Calculated properties

| Formula | System | Functional | Remark | Gibbs energy change under standard-state conditions at 25 °C [kJ/mol] |
|---|---|---|---|---|
| aqueous conversion of [Pd(C2H4NO2)2] (square planar, singlet, ligand bound by 2 amine N and 2 carboxyl O) to [Pd(C2H4NO2)2(H2O)] (square planar, singlet, ligand bound by 2 amine N and 1 carboxyl O) | balanced by liquid water; ligand, in any protonation state: glycinate | r2SCAN-D4/SMD//B3LYP-D4 with no outer waters | not checked against measurements | 33.4 |
| aqueous conversion of [Mn(C6H5O7)(H2O)3] (octahedral, quintet, ligand bound by 1 alcohol O and 2 carboxyl O, protonated at carboxyl O) to [Mn(C6H5O7)(H2O)2] (square pyramidal, quintet, ligand bound by 1 alcohol O and 2 carboxyl O, protonated at carboxyl O) | balanced by liquid water; ligand, in any protonation state: citrate | r2SCAN-D4/SMD//B3LYP-D4 with no outer waters | not checked against measurements | 15.7 |
| aqueous conversion of [Hf(C2H3O2)(OH)2(H2O)4]⁺ (distorted dodecahedral, singlet, ligand bound by 2 carboxyl O) to [Hf(C2H3O2)(OH)2(H2O)3]⁺ (octahedral, singlet, ligand bound by 1 carboxyl O) | balanced by liquid water; ligand, in any protonation state: acetate | r2SCAN-D4/SMD//B3LYP-D4 with no outer waters | not checked against measurements | -6.3 |
| aqueous conversion of [Bi(NH2OH)(OH)(H2O)5]²⁺ (capped octahedral, singlet, ligand bound by 1 amine N, protonated at O on N) to [Bi(NH2OH)(OH)(H2O)4]²⁺ (octahedral, singlet, ligand bound by 1 O on N, protonated at amine N) | balanced by liquid water; ligand, in any protonation state: hydroxylamine | ωB97M-V/SMD//B3LYP-D4 with 12 explicit outer waters and a learned potential's vibrations | not checked against measurements; unsure by about 10 kJ/mol | 2.0 |